{"formula": "WVSe2Te2", "case": "freestanding sheet, +6% uniaxial strain along the shortest lattice vector", "xc": "PET-MAD-S 1.6 (machine-learned potential)", "strain energy per atom [meV/atom]": 22.93, "in-plane uniaxial stress (+ tensile, − compressive) [N/m]": 3.396}